crystal, symmetry, system, theory, remark, result
YbPdBi, F-43m, "(110) surface, 4.7 Å film", HSE06 hybrid DFT, -, density of states within about 0.2 eV of the Fermi level 0.714 states/eV per atom
CrAl3, -, "(0001) surface slab, around 9 angstroms thick, outermost aluminum swapped out for gallium", HSE06 hybrid DFT, -, density of states within about 0.2 eV of the Fermi level 0.287 states/eV per atom; spin polarisation near the Fermi level -30.93 %; largest spin moment on one atom 3.568 μB
TaMo2C, P63/mmc, "(11-20) surface, 4.5 Å film", HSE06 hybrid DFT, -, density of states within about 0.2 eV of the Fermi level 0.757 states/eV per atom
ScHfSn, -, "(100) surface slab, approximately 8 Å in thickness, {110}-oriented in the parent tetragonal frame, titanium in place of the outermost scandium", HSE12, -, density of states within about 0.2 eV of the Fermi level 0.296 states/eV per atom; spin polarisation near the Fermi level 44.67 %; largest spin moment on one atom 1.492 μB
monoclinic SrZn2Sn2 (010), P2_1/m, 9.0 Å slab, r2SCAN meta-GGA, -, density of states within about 0.2 eV of the Fermi level 0.293 states/eV per atom
orthorhombic Ti2Ga (001), Cmcm, 6.8 Å slab, HSE06 hybrid DFT, -, density of states within about 0.2 eV of the Fermi level 0.934 states/eV per atom
YAu, -, "(100) surface slab, around 11 angstroms thick, outermost gold swapped out for cobalt", r2SCAN meta-GGA, -, density of states within about 0.2 eV of the Fermi level 0.675 states/eV per atom; spin polarisation near the Fermi level -4.26 %; largest spin moment on one atom 1.559 μB
rhombohedral copper aluminium diselenide, R3m, -, rMS-RPBEl, -, density of states within about 0.2 eV of the Fermi level 0.063 states/eV per atom
hexagonal LaHfGe3, P6_3/mmc, -, SOGGA, -, density of states within about 0.2 eV of the Fermi level 0.238 states/eV per atom
cubic HgSnBi2 (110), Fm-3m, 10.8 Å slab, HISS+SOC, doubtful, density of states within about 0.2 eV of the Fermi level 0.356 states/eV per atom
tetragonal Sr2Ag2NiO2Se2 (100), I4/mmm, 4.0 Å slab, HSE06 hybrid DFT, -, density of states within about 0.2 eV of the Fermi level 0.170 states/eV per atom; spin polarisation near the Fermi level -53.18 %; largest spin moment on one atom 1.470 μB
tetragonal MgHfZn (100), P4/nmm, 4.8 Å slab, optB88-vdW, -, density of states within about 0.2 eV of the Fermi level 0.364 states/eV per atom
hexagonal dizirconium silicide (10-10), P-62m, 19.0 Å slab, HSE06 hybrid DFT, -, density of states within about 0.2 eV of the Fermi level 0.539 states/eV per atom
monoclinic Pd8Si2P (110), C2/m, 11.6 Å slab, HSEsol, -, density of states within about 0.2 eV of the Fermi level 0.285 states/eV per atom
VHf2NbC4, C2/m, "(010) surface, 7.9 Å film", GAM, -, density of states within about 0.2 eV of the Fermi level 0.298 states/eV per atom
cubic Ni6Zn2C, Fm-3m, -, vdW-DF2, -, density of states within about 0.2 eV of the Fermi level 0.180 states/eV per atom
Au4Cu5Zn, -, "(100) surface slab, thickness ≈ 13 Å, indices referred to the ordered cell, Pt substituted for the outermost Au", DFT (PBEsol), -, density of states within about 0.2 eV of the Fermi level 0.336 states/eV per atom
HfCuZn, P-62m, "(10-10) surface, 17.5 Å film", HSE06 hybrid DFT, -, density of states within about 0.2 eV of the Fermi level 0.501 states/eV per atom
monoclinic NiNbO4 (001), C2/m, 12.2 Å slab, DFT (PBEsol), -, density of states within about 0.2 eV of the Fermi level 0.173 states/eV per atom; spin polarisation near the Fermi level 11.58 %; largest spin moment on one atom 0.910 μB
monoclinic FePdSb4 (001), P2_1/c, 12.8 Å slab, HSE06 hybrid DFT, -, density of states within about 0.2 eV of the Fermi level 0.364 states/eV per atom
Mg2Au4AgAl, R-3m, "(11-20) surface, 4.5 Å film", HSEsol, -, density of states within about 0.2 eV of the Fermi level 0.331 states/eV per atom
MgHfBi, -, "(100) surface slab, ~11 Å thick ({110} of the parent tetragonal lattice)", HSE06 hybrid DFT, -, density of states within about 0.2 eV of the Fermi level 0.336 states/eV per atom
orthorhombic BaPd2Ga, Pmmn, -, HSE06 hybrid DFT, -, density of states within about 0.2 eV of the Fermi level 0.318 states/eV per atom
rhombohedral Ca4RhAg3 (10-10), R-3m, 5.8 Å slab, DFT (PBEsol), -, density of states within about 0.2 eV of the Fermi level 0.519 states/eV per atom
ZrTiPd, P4/nmm, -, DFT (PBEsol), -, density of states within about 0.2 eV of the Fermi level 0.836 states/eV per atom
rhombohedral Ba2RhNi2 (11-20), R-3m, 4.2 Å slab, r2SCAN meta-GGA, -, density of states within about 0.2 eV of the Fermi level 0.901 states/eV per atom
rutile molybdenum(IV) oxide, P4_2/mnm, -, r2SCAN meta-GGA, -, density of states within about 0.2 eV of the Fermi level 0.200 states/eV per atom; spin polarisation near the Fermi level 100 %; largest spin moment on one atom 1.365 μB
rhombohedral HgSbAs, R3m, -, TM, -, density of states within about 0.2 eV of the Fermi level 0.295 states/eV per atom; mean Fermi velocity 7.831 10⁵ m/s
VCo3Ga2, P4/mmm, "(101) surface, 10.4 Å film", HSE06 hybrid DFT, -, density of states within about 0.2 eV of the Fermi level 0.295 states/eV per atom
Sc4Bi2O, I4/mmm, "(100) surface, 10.7 Å film", DFT (PBEsol), -, density of states within about 0.2 eV of the Fermi level 1.019 states/eV per atom
rhombohedral Sc2SiTe, R-3m, -, DFT-LDA, -, density of states within about 0.2 eV of the Fermi level 0.205 states/eV per atom; mean Fermi velocity 5.514 10⁵ m/s
Hf2CrN3, Immm, -, DFT (PBEsol), -, density of states within about 0.2 eV of the Fermi level 0.305 states/eV per atom; spin polarisation near the Fermi level -24.61 %; largest spin moment on one atom 2.146 μB